Relaxed structures from a DFT study of Ca on Al's site next to N on O's site in Al2O3 (R-3c)

They can include metastable forms and reference structures, such as a clean host or a free molecule. Learned potentials proposed many of the starting structures, and made any amorphous part.

A periodic cell (Al75CaNO113), relaxed in HSE06:
190
Lattice="4.7529 10.9763 -4.3267 7.1293 -9.6043 -4.3267 -11.8822 -1.372 -4.3267" pbc="T T T"
O -0.733 -1.498 -11.926
O 1.66 0.118 -11.898
O -0.898 1.366 -11.877
Al 0.011 -0.032 -11.085
Al -0.018 -2.769 -10.609
Al -2.369 1.367 -10.578
Al 2.379 1.4 -10.595
O 0.727 -1.298 -9.848
O 5.523 1.262 -9.783
O 0.911 4.133 -9.778
O -1.65 -5.376 -9.73
O -3.836 -4.122 -9.743
O 0.938 -4.109 -9.719
O -1.657 -2.866 -9.74
O 3.109 -2.885 -9.745
O -4.035 -1.267 -9.739
O 5.498 -1.258 -9.748
O -1.468 -0.033 -9.745
O 3.316 0.05 -9.727
O -4.012 1.255 -9.73
O -1.644 2.846 -9.733
O 3.108 2.855 -9.713
O -3.834 4.11 -9.736
O -1.656 5.375 -9.747
O 0.778 1.219 -9.645
Al 2.452 -1.365 -9.069
Al -4.755 -5.493 -8.903
Al -0.013 -5.484 -8.89
Al -2.428 -1.404 -8.893
Al 7.157 -1.383 -8.898
Al -4.757 2.732 -8.907
Al 4.806 2.74 -8.892
Al -0.008 2.775 -8.878
Al -2.376 6.857 -8.905
Al 2.426 -4.208 -8.516
Al -0.106 -0.1 -8.459
Al -4.751 -8.231 -8.413
Al -2.39 -4.12 -8.418
Al -4.766 0.003 -8.416
Al 4.842 -0.017 -8.417
Al 9.506 -0.001 -8.416
Al -2.399 4.113 -8.417
Al 2.376 4.152 -8.417
Al -4.749 8.232 -8.422
O -0.917 -9.592 -7.575
O -3.103 -8.343 -7.561
O -5.483 -6.748 -7.583
O -0.723 -6.736 -7.564
O -3.299 -5.486 -7.583
O 1.466 -5.445 -7.575
O -5.486 -4.238 -7.575
O -0.738 -4.217 -7.562
O 3.997 -4.212 -7.585
O -3.149 -2.651 -7.578
O 6.416 -2.639 -7.577
O -5.677 -1.375 -7.566
O -1.034 -1.413 -7.568
O 3.879 -1.385 -7.601
O 8.602 -1.383 -7.578
N 1.473 -0.795 -7.586
O -3.131 -0.107 -7.569
O 6.46 -0.127 -7.579
O -0.704 1.438 -7.566
O -5.491 1.485 -7.572
O 4.29 1.494 -7.623
O 8.791 1.486 -7.569
O -3.305 2.732 -7.578
O 6.284 2.792 -7.568
O 1.316 2.962 -7.603
O -5.483 3.999 -7.579
O -0.809 4.026 -7.556
O 4.027 4.003 -7.576
O 8.805 4.007 -7.574
O -7.85 5.589 -7.568
O -3.112 5.61 -7.585
O 1.643 5.633 -7.578
O -5.67 6.845 -7.594
O -0.925 6.859 -7.576
O -3.11 8.13 -7.55
O 1.457 -2.347 -7.546
Ca 2.295 1.191 -7.074
Al 4.766 -2.736 -6.75
Al -4.755 5.478 -6.789
Al -7.121 -6.861 -6.731
Al 2.377 -6.853 -6.726
Al -2.386 -6.847 -6.726
Al -4.776 -2.754 -6.729
Al 9.503 -2.754 -6.733
Al -7.144 1.367 -6.736
Al -2.368 1.368 -6.729
Al 7.133 1.387 -6.735
Al -0.004 5.472 -6.739
Al 4.753 5.472 -6.729
Al -2.35 9.63 -6.745
Al -0.127 -2.73 -6.647
Al 2.401 -9.595 -6.263
Al -4.76 -5.485 -6.263
Al 7.132 -1.377 -6.256
Al -9.508 2.741 -6.257
Al -4.759 2.723 -6.266
Al -2.348 6.858 -6.27
Al -0.007 -5.482 -6.245
Al 4.755 -5.492 -6.248
Al -7.136 -1.366 -6.246
Al -2.431 -1.357 -6.247
Al 0.013 2.747 -6.227
Al 4.731 2.723 -6.242
Al 2.375 6.857 -6.249
Al 7.132 6.862 -6.245
Al 2.394 -1.39 -6.039
O 3.122 -8.111 -5.42
O 5.677 -6.859 -5.402
O 0.932 -6.847 -5.422
O -1.654 -5.586 -5.408
O 3.108 -5.597 -5.408
O 7.857 -5.601 -5.408
O -8.778 -4.005 -5.401
O -4.04 -4.002 -5.41
O 0.72 -3.991 -5.42
O 5.477 -4.007 -5.42
O 3.291 -2.79 -5.405
O -6.217 -2.743 -5.403
O -1.504 -2.735 -5.388
O -8.776 -1.486 -5.396
O -4.05 -1.482 -5.41
O 5.481 -1.496 -5.406
O -6.405 0.119 -5.405
O -1.674 0.102 -5.396
O -8.585 1.381 -5.399
O -3.837 1.372 -5.408
O 5.69 1.368 -5.398
O -6.398 2.645 -5.401
O -1.654 2.625 -5.41
O 3.141 2.656 -5.352
O -4.005 4.211 -5.439
O 0.716 4.243 -5.393
O 5.483 4.226 -5.412
O -1.461 5.496 -5.403
O 3.297 5.49 -5.407
O 0.729 6.747 -5.414
O 5.481 6.744 -5.412
O 3.102 8.335 -5.413
O 0.931 9.605 -5.413
O 0.686 -1.511 -5.305
O 3.128 0.032 -5.291
O 0.84 1.378 -5.328
Al 4.76 -8.234 -4.565
Al -2.399 -4.109 -4.556
Al -9.501 0.004 -4.576
Al -4.762 0.006 -4.57
Al -2.348 4.103 -4.576
Al 2.386 4.101 -4.569
Al 4.75 8.227 -4.584
Al 2.362 -4.137 -4.549
Al -0.029 0.013 -4.525
Al 4.769 -0.006 -4.54
Al 2.372 1.379 -4.156
Al 2.407 -6.85 -4.084
Al 4.756 -2.758 -4.081
Al -4.757 -2.742 -4.09
Al -7.126 1.383 -4.091
Al -2.388 1.373 -4.083
Al 0.012 5.486 -4.09
Al 4.748 5.476 -4.095
Al -0.007 -2.734 -4.032
O 1.65 -5.372 -3.251
O -5.474 -1.256 -3.262
O -5.475 1.278 -3.255
O -3.11 2.871 -3.252
O -0.921 -4.119 -3.242
O 3.83 -4.126 -3.244
O 1.654 -2.86 -3.23
O -3.113 -2.846 -3.244
O -0.746 -1.259 -3.21
O 4.039 -1.29 -3.215
O -3.302 0.002 -3.243
O 1.444 0.007 -3.217
O -0.762 1.259 -3.208
O 4.024 1.252 -3.225
O 1.648 2.859 -3.235
O -0.93 4.119 -3.245
O 3.837 4.131 -3.222
O 1.652 5.376 -3.243
Al -2.384 -1.372 -2.395
Al 2.378 -1.36 -2.401
Al 0.005 2.74 -2.406
Al 0 0.003 -1.908
O 0.924 -1.373 -1.074
O -1.648 -0.112 -1.067
O 0.727 1.487 -1.067

A periodic cell (Al75CaNO113, charge -1, net moment 1 μB), relaxed in HSE06:
190
Lattice="4.7529 10.9763 -4.3267 7.1293 -9.6043 -4.3267 -11.8822 -1.372 -4.3267" pbc="T T T"
O -0.736 -1.489 -11.918
O 1.65 0.113 -11.893
O -0.91 1.369 -11.89
Al 0.003 -0.018 -11.064
Al -0.013 -2.765 -10.599
Al -2.37 1.376 -10.578
Al 2.374 1.372 -10.567
O 0.704 -1.293 -9.801
O 5.512 1.255 -9.781
O 0.905 4.147 -9.788
O -1.652 -5.38 -9.729
O -3.829 -4.122 -9.743
O 0.913 -4.134 -9.748
O -1.655 -2.867 -9.743
O 3.095 -2.869 -9.744
O -4.016 -1.265 -9.741
O 5.489 -1.262 -9.739
O -1.463 -0.01 -9.739
O 3.29 0.007 -9.705
O -4.005 1.264 -9.723
O 0.735 1.261 -9.701
O 3.098 2.844 -9.696
O -1.656 2.866 -9.738
O -3.837 4.121 -9.735
O -1.661 5.391 -9.746
Al -4.753 -5.489 -8.901
Al -0.006 -5.496 -8.893
Al -2.391 -1.391 -8.896
Al 2.339 -1.415 -8.914
Al 7.146 -1.377 -8.896
Al -4.75 2.743 -8.892
Al 4.803 2.731 -8.883
Al -0.022 2.795 -8.892
Al -2.381 6.87 -8.896
Al -4.753 -8.23 -8.413
Al 2.379 -4.161 -8.414
Al -2.381 -4.121 -8.419
Al -4.742 0.009 -8.412
Al -0.053 -0.035 -8.435
Al 4.8 -0.027 -8.424
Al 9.506 -0.001 -8.42
Al -2.412 4.134 -8.412
Al 2.371 4.171 -8.426
Al -4.757 8.233 -8.414
O -0.924 -9.603 -7.562
O -3.107 -8.347 -7.563
O -0.736 -6.76 -7.558
O -5.486 -6.744 -7.581
O -3.3 -5.483 -7.585
O 1.449 -5.519 -7.574
O -5.484 -4.228 -7.574
O -0.736 -4.244 -7.573
O 4.033 -4.24 -7.575
O 1.647 -2.753 -7.557
O -3.122 -2.643 -7.58
O 6.407 -2.638 -7.575
O -5.659 -1.37 -7.565
O -0.964 -1.407 -7.586
O 3.832 -1.386 -7.586
O 8.6 -1.382 -7.579
O 1.499 -0.403 -7.641
O -3.105 -0.111 -7.57
O 6.445 -0.132 -7.579
O -5.48 1.487 -7.566
O -0.726 1.481 -7.57
O 4.322 1.49 -7.603
O 8.789 1.485 -7.572
O -3.307 2.743 -7.572
O 6.293 2.8 -7.553
O 1.283 3.008 -7.617
O -5.478 4.006 -7.571
O 4.022 4.002 -7.565
O 8.802 4.012 -7.574
O -0.828 4.054 -7.552
O -7.859 5.599 -7.578
O -3.126 5.619 -7.577
O 1.64 5.649 -7.582
O -5.679 6.853 -7.586
O -0.931 6.871 -7.574
O -3.11 8.132 -7.563
Ca 2.343 1.362 -6.96
Al -7.125 -6.853 -6.729
Al -2.394 -6.857 -6.731
Al 2.379 -6.871 -6.726
Al -0.011 -2.762 -6.737
Al 9.506 -2.752 -6.733
Al -4.758 -2.744 -6.729
Al 4.756 -2.745 -6.73
Al -7.132 1.378 -6.724
Al -2.373 1.375 -6.727
Al 7.137 1.379 -6.736
Al -4.763 5.49 -6.732
Al -0.012 5.493 -6.737
Al 4.752 5.486 -6.73
Al -2.367 9.615 -6.73
Al 2.394 -9.606 -6.262
Al -4.765 -5.472 -6.267
Al 4.758 -5.494 -6.251
Al -2.381 -1.373 -6.254
Al 2.342 -1.443 -6.276
Al 7.14 -1.378 -6.257
Al -4.755 2.74 -6.25
Al -2.384 6.863 -6.252
Al 2.375 6.865 -6.256
Al 7.128 6.867 -6.253
Al -0.001 -5.502 -6.248
Al -7.138 -1.356 -6.239
Al -9.504 2.74 -6.245
Al 4.775 2.743 -6.228
Al -0.022 2.777 -6.23
O 3.12 -8.121 -5.416
O 0.93 -6.864 -5.407
O 5.677 -6.859 -5.402
O -1.654 -5.594 -5.409
O 3.108 -5.604 -5.407
O 7.858 -5.6 -5.402
O -8.783 -4 -5.406
O -4.034 -3.996 -5.413
O 0.715 -4.025 -5.398
O 5.486 -4.015 -5.412
O -1.471 -2.753 -5.416
O 3.304 -2.785 -5.414
O -6.212 -2.736 -5.405
O -8.782 -1.484 -5.394
O -4.026 -1.482 -5.413
O 0.693 -1.516 -5.404
O 5.513 -1.508 -5.4
O -6.397 0.113 -5.39
O -1.658 0.109 -5.406
O -8.583 1.377 -5.387
O -3.835 1.37 -5.408
O 5.713 1.374 -5.389
O -6.399 2.629 -5.4
O -1.676 2.641 -5.405
O -4.027 4.222 -5.408
O 5.495 4.242 -5.404
O 0.719 4.26 -5.394
O -1.465 5.503 -5.399
O 3.3 5.501 -5.406
O 0.728 6.759 -5.416
O 5.481 6.753 -5.413
O 3.105 8.343 -5.418
O 0.93 9.603 -5.413
N 3.1 -0.023 -5.273
O 0.81 1.447 -5.3
O 3.189 2.691 -5.308
Al 4.761 -8.235 -4.567
Al -2.386 -4.099 -4.569
Al 2.369 -4.123 -4.567
Al -9.507 0.002 -4.561
Al -4.75 0 -4.569
Al 0.003 0.013 -4.564
Al -2.376 4.121 -4.564
Al 2.387 4.125 -4.554
Al 4.751 8.234 -4.578
Al 4.806 -0.012 -4.537
Al 2.405 -6.843 -4.083
Al 4.749 -2.75 -4.092
Al -4.756 -2.74 -4.09
Al -0.003 -2.742 -4.091
Al -7.127 1.369 -4.079
Al -2.375 1.375 -4.084
Al 2.385 1.397 -4.13
Al 0.002 5.487 -4.089
Al 4.757 5.488 -4.086
O -3.106 -2.838 -3.252
O -5.475 -1.264 -3.255
O 1.652 -5.368 -3.245
O -0.921 -4.113 -3.246
O 3.83 -4.12 -3.244
O 1.65 -2.851 -3.247
O -0.731 -1.262 -3.244
O 4.041 -1.28 -3.214
O -3.297 -0.001 -3.247
O 1.447 0.005 -3.23
O -5.473 1.26 -3.248
O -0.758 1.255 -3.204
O 4.042 1.265 -3.193
O -3.107 2.855 -3.242
O 1.659 2.871 -3.22
O -0.918 4.111 -3.245
O 3.844 4.148 -3.206
O 1.649 5.383 -3.243
Al -2.37 -1.369 -2.407
Al 2.375 -1.362 -2.408
Al 0.007 2.739 -2.407
Al 0 0.004 -1.925
O 0.919 -1.37 -1.081
O -1.647 -0.115 -1.077
O 0.728 1.484 -1.071

A periodic cell (Al75CaNO113, charge -2), relaxed in HSE06:
190
Lattice="4.7529 10.9763 -4.3267 7.1293 -9.6043 -4.3267 -11.8822 -1.372 -4.3267" pbc="T T T"
O -0.736 -1.488 -11.886
O 1.647 0.114 -11.904
O -0.915 1.376 -11.908
Al -0.001 -0.001 -11.048
Al 0.011 -2.742 -10.571
Al -2.366 1.376 -10.573
Al 2.374 1.373 -10.58
O -1.452 -0.005 -9.751
O 3.302 -0.001 -9.754
O 0.728 1.26 -9.752
O -1.646 2.87 -9.752
O 3.109 2.861 -9.763
O 0.917 4.12 -9.755
O -1.646 -5.365 -9.728
O -3.828 -4.099 -9.719
O 0.918 -4.123 -9.732
O -1.639 -2.852 -9.732
O 3.098 -2.859 -9.746
O -4.002 -1.258 -9.746
O 0.73 -1.265 -9.745
O 5.478 -1.255 -9.745
O -4.006 1.267 -9.734
O 5.478 1.264 -9.739
O -3.83 4.114 -9.733
O -1.654 5.383 -9.733
Al -4.762 -5.47 -8.879
Al 0.001 -5.493 -8.891
Al -2.362 -1.363 -8.889
Al 2.378 -1.372 -8.895
Al 7.117 -1.364 -8.891
Al -4.744 2.741 -8.89
Al 0.007 2.746 -8.88
Al 4.743 2.743 -8.893
Al -2.382 6.859 -8.89
Al -4.749 -8.218 -8.419
Al -2.369 -4.118 -8.412
Al 2.371 -4.116 -8.413
Al -4.745 -0.011 -8.407
Al 0.02 0.016 -8.387
Al 4.734 0.011 -8.399
Al 9.506 0.008 -8.412
Al -2.368 4.116 -8.411
Al 2.378 4.112 -8.417
Al -4.773 8.229 -8.41
O -0.788 1.496 -7.656
O -0.924 -9.608 -7.58
O -3.102 -8.345 -7.583
O -0.73 -6.755 -7.584
O -5.488 -6.746 -7.561
O -3.295 -5.479 -7.565
O 1.455 -5.496 -7.576
O -5.484 -4.239 -7.565
O -0.721 -4.234 -7.574
O 4.009 -4.224 -7.568
O 1.648 -2.652 -7.579
O -3.078 -2.642 -7.566
O 6.403 -2.624 -7.572
O -5.579 -1.439 -7.589
O -0.913 -1.37 -7.571
O 3.85 -1.409 -7.619
O 8.58 -1.342 -7.564
O -3.099 -0.117 -7.574
O 1.681 -0.147 -7.622
O 6.397 -0.106 -7.573
O -5.435 1.501 -7.566
O 4.024 1.503 -7.591
O 8.779 1.493 -7.573
O 6.22 2.745 -7.577
O -3.292 2.756 -7.57
O 1.453 2.768 -7.632
O -5.48 4.007 -7.57
O -0.737 4.016 -7.576
O 4.05 4.034 -7.621
O 8.78 4.007 -7.574
O -7.846 5.602 -7.564
O -3.109 5.6 -7.574
O 1.647 5.603 -7.579
O -5.67 6.851 -7.555
O -0.931 6.858 -7.574
O -3.113 8.122 -7.581
O -7.536 -0.132 -7.526
Al -7.129 -6.861 -6.727
Al -2.381 -6.86 -6.733
Al 2.375 -6.86 -6.728
Al -4.722 -2.77 -6.728
Al 0.01 -2.751 -6.723
Al 4.753 -2.74 -6.733
Al 9.513 -2.703 -6.729
Al -7.081 1.391 -6.722
Al -2.365 1.372 -6.732
Al 7.135 1.377 -6.726
Al -4.752 5.485 -6.727
Al -0.006 5.482 -6.728
Al 4.747 5.486 -6.734
Al -2.38 9.604 -6.726
Al 2.331 1.386 -6.634
Al 4.738 -5.475 -6.252
Al -7.077 -1.367 -6.254
Al 2.384 -1.353 -6.258
Al -4.732 2.747 -6.25
Al 4.754 2.748 -6.266
Al -9.539 2.792 -6.253
Al 7.122 6.836 -6.251
Al 2.367 -9.596 -6.245
Al -4.759 -5.497 -6.248
Al -0.002 -5.497 -6.25
Al -2.375 -1.377 -6.244
Al 7.135 -1.366 -6.248
Al 0.013 2.713 -6.219
Al -2.38 6.863 -6.249
Al 2.367 6.86 -6.247
O 3.241 0.04 -5.515
N 0.861 1.322 -5.506
O 3.15 2.756 -5.498
O 3.108 -8.119 -5.404
O 0.925 -6.868 -5.418
O 5.664 -6.846 -5.4
O -1.653 -5.6 -5.42
O 3.099 -5.6 -5.406
O 7.838 -5.568 -5.352
O -8.784 -4.02 -5.404
O -4.028 -4.014 -5.409
O 0.723 -4.034 -5.406
O 5.475 -4.002 -5.404
O -6.204 -2.752 -5.401
O -1.466 -2.765 -5.42
O 3.296 -2.754 -5.41
O -8.78 -1.479 -5.435
O -4.02 -1.497 -5.394
O 0.722 -1.547 -5.419
O 5.504 -1.502 -5.407
O -6.368 0.112 -5.353
O -1.697 0.099 -5.403
O -8.588 1.365 -5.439
O -3.839 1.375 -5.402
O 5.717 1.379 -5.423
O -6.391 2.634 -5.408
O -1.686 2.647 -5.413
O -4.03 4.233 -5.406
O 5.498 4.233 -5.414
O 0.71 4.284 -5.423
O -1.472 5.503 -5.405
O 3.301 5.506 -5.411
O 5.479 6.741 -5.402
O 0.713 6.776 -5.42
O 3.085 8.335 -5.389
O 0.908 9.611 -5.405
Al 4.757 -8.23 -4.564
Al -2.378 -4.122 -4.564
Al 2.366 -4.118 -4.566
Al -9.509 -0.002 -4.579
Al -4.734 -0.001 -4.551
Al 0.015 0.009 -4.633
Al 4.785 0.002 -4.585
Al -2.379 4.123 -4.566
Al 2.361 4.12 -4.592
Al 4.738 8.214 -4.549
Al 2.376 -6.866 -4.087
Al -4.763 -2.748 -4.085
Al -0.014 -2.731 -4.077
Al 4.744 -2.738 -4.09
Al -7.123 1.359 -4.088
Al -2.365 1.372 -4.089
Al 0.013 5.5 -4.084
Al 4.749 5.476 -4.091
Ca 2.357 1.358 -3.854
O -0.838 -1.313 -3.253
O 1.661 5.495 -3.257
O 1.653 -5.396 -3.241
O -0.928 -4.118 -3.245
O 3.834 -4.122 -3.243
O -3.129 -2.87 -3.24
O 1.641 -2.913 -3.233
O -5.482 -1.267 -3.234
O 4.025 -1.266 -3.238
O 1.282 -0.286 -3.179
O -3.317 0.008 -3.234
O -5.484 1.266 -3.228
O -0.758 1.259 -3.206
O -3.113 2.857 -3.239
O 1.516 3.145 -3.187
O -0.959 4.147 -3.239
O 3.838 4.118 -3.24
Al -2.417 -1.385 -2.403
Al 2.368 -1.433 -2.384
Al -0.044 2.769 -2.403
Al -0.032 -0.056 -1.942
O -1.663 -0.121 -1.067
O 0.736 1.482 -1.114
O 0.902 -1.407 -1.017

A periodic cell (Al75CaNO113), relaxed in DD-r2SCAN (32.2% exact exchange):
190
Lattice="4.7188 10.8976 -4.2966 7.0782 -9.5354 -4.2966 -11.797 -1.3622 -4.2966" pbc="T T T"
O -0.73 -1.487 -11.841
O 1.647 0.117 -11.812
O -0.891 1.357 -11.792
Al 0.009 -0.031 -11.005
Al -0.019 -2.749 -10.534
Al -2.354 1.358 -10.503
Al 2.361 1.39 -10.52
O 0.72 -1.289 -9.778
O -1.639 -5.338 -9.66
O -3.81 -4.092 -9.673
O 3.086 -2.863 -9.676
O -1.646 -2.845 -9.67
O -4.006 -1.259 -9.669
O 5.457 -1.25 -9.678
O -1.459 -0.032 -9.675
O 3.289 0.051 -9.653
O -3.983 1.247 -9.66
O 5.483 1.254 -9.713
O -1.633 2.826 -9.663
O -3.808 4.081 -9.666
O 0.902 4.104 -9.708
O -1.645 5.338 -9.677
O 0.928 -4.079 -9.649
O 0.774 1.212 -9.572
O 3.085 2.833 -9.641
Al 2.432 -1.358 -9.003
Al -4.721 -5.453 -8.838
Al -0.013 -5.444 -8.826
Al -2.411 -1.394 -8.828
Al 7.105 -1.372 -8.834
Al -4.724 2.713 -8.841
Al 4.772 2.721 -8.826
Al -0.01 2.757 -8.813
Al -2.36 6.808 -8.84
Al -4.717 -8.172 -8.353
Al 2.404 -4.17 -8.45
Al -2.374 -4.09 -8.359
Al -0.108 -0.1 -8.4
Al -4.732 0.004 -8.355
Al 4.807 -0.017 -8.357
Al 9.436 -0.001 -8.356
Al -2.383 4.085 -8.357
Al 2.358 4.124 -8.356
Al -4.717 8.173 -8.362
O 4.263 1.482 -7.567
O -0.911 -9.523 -7.519
O -3.083 -8.282 -7.505
O -5.445 -6.7 -7.528
O -0.719 -6.689 -7.508
O -3.275 -5.446 -7.528
O 1.455 -5.405 -7.519
O -5.448 -4.206 -7.519
O -0.734 -4.186 -7.508
O 3.967 -4.181 -7.529
O -3.128 -2.632 -7.523
O 6.369 -2.621 -7.522
O 1.449 -2.337 -7.498
O -5.636 -1.365 -7.511
O -1.027 -1.404 -7.514
O 3.851 -1.375 -7.544
O 8.541 -1.373 -7.523
N 1.46 -0.793 -7.529
O -3.109 -0.106 -7.514
O 6.413 -0.126 -7.525
O -0.699 1.427 -7.511
O -5.453 1.474 -7.516
O 8.727 1.475 -7.514
O -3.282 2.713 -7.522
O 6.24 2.773 -7.513
O 1.304 2.948 -7.546
O -5.445 3.971 -7.523
O -0.807 3.999 -7.501
O 3.997 3.976 -7.522
O 8.741 3.979 -7.519
O -7.796 5.548 -7.514
O -3.092 5.57 -7.53
O 1.629 5.594 -7.524
O -5.63 6.797 -7.538
O -0.919 6.811 -7.521
O -3.089 8.073 -7.495
Ca 2.275 1.183 -7.034
Al -7.071 -6.812 -6.681
Al -2.37 -6.798 -6.676
Al 2.359 -6.803 -6.677
Al -4.743 -2.734 -6.679
Al 4.732 -2.718 -6.699
Al 9.434 -2.734 -6.684
Al -7.094 1.358 -6.687
Al -2.352 1.359 -6.679
Al 7.081 1.377 -6.685
Al -4.722 5.439 -6.736
Al -0.005 5.434 -6.689
Al 4.718 5.433 -6.679
Al -2.333 9.561 -6.694
Al -0.124 -2.711 -6.6
Al 2.383 -9.525 -6.218
Al 4.721 -5.453 -6.203
Al -4.727 -5.445 -6.218
Al -0.007 -5.443 -6.2
Al -7.086 -1.356 -6.202
Al 7.08 -1.366 -6.211
Al -2.414 -1.348 -6.202
Al -9.44 2.721 -6.213
Al -4.725 2.705 -6.22
Al 0.011 2.729 -6.181
Al 4.697 2.704 -6.197
Al -2.333 6.809 -6.225
Al 2.356 6.808 -6.205
Al 7.08 6.813 -6.2
Al 2.379 -1.382 -5.997
O 3.1 -8.053 -5.38
O 0.924 -6.797 -5.382
O 5.635 -6.81 -5.363
O 3.086 -5.556 -5.368
O 7.8 -5.56 -5.368
O -1.643 -5.545 -5.368
O -8.716 -3.977 -5.361
O -4.012 -3.974 -5.37
O 0.715 -3.964 -5.38
O 5.438 -3.979 -5.38
O 3.267 -2.771 -5.365
O -6.174 -2.723 -5.363
O -8.714 -1.474 -5.357
O -4.021 -1.47 -5.37
O 5.442 -1.484 -5.366
O -6.36 0.118 -5.365
O -1.662 0.1 -5.357
O -8.525 1.371 -5.359
O -3.812 1.363 -5.368
O 5.649 1.358 -5.357
O -6.353 2.627 -5.361
O -1.644 2.607 -5.37
O -3.98 4.183 -5.396
O 0.709 4.214 -5.352
O 5.443 4.196 -5.372
O -1.453 5.457 -5.363
O 3.271 5.45 -5.367
O 0.722 6.7 -5.375
O 5.441 6.696 -5.372
O 3.079 8.275 -5.373
O 0.922 9.536 -5.373
O -1.493 -2.716 -5.349
O 0.682 -1.502 -5.267
O 3.105 0.031 -5.255
O 0.831 1.368 -5.291
O 3.118 2.638 -5.315
Al 4.725 -8.175 -4.531
Al -2.383 -4.079 -4.522
Al 2.344 -4.108 -4.514
Al -9.433 0.004 -4.541
Al -4.728 0.006 -4.535
Al -0.029 0.012 -4.492
Al 4.734 -0.004 -4.506
Al -2.335 4.075 -4.541
Al 2.367 4.072 -4.535
Al 4.715 8.168 -4.549
Al 2.39 -6.8 -4.054
Al -4.724 -2.722 -4.06
Al 4.721 -2.738 -4.051
Al -7.076 1.374 -4.061
Al -2.371 1.364 -4.054
Al 2.354 1.369 -4.128
Al 0.01 5.446 -4.059
Al 4.712 5.436 -4.065
Al -0.008 -2.716 -4.003
O 1.637 -5.334 -3.226
O -0.914 -4.089 -3.217
O 3.803 -4.096 -3.218
O -3.092 -2.824 -3.22
O 1.641 -2.839 -3.205
O -0.741 -1.251 -3.187
O 4.008 -1.281 -3.191
O -5.436 -1.248 -3.237
O -3.279 0.003 -3.219
O 1.434 0.007 -3.194
O 3.994 1.244 -3.201
O -5.437 1.27 -3.23
O -0.757 1.251 -3.184
O -3.09 2.849 -3.227
O 1.635 2.838 -3.211
O -0.924 4.09 -3.22
O 3.809 4.101 -3.198
O 1.638 5.338 -3.218
Al -2.367 -1.362 -2.376
Al 2.36 -1.35 -2.381
Al 0.004 2.72 -2.387
Al 0 0.004 -1.894
O 0.915 -1.363 -1.065
O -1.636 -0.11 -1.057
O 0.722 1.475 -1.057
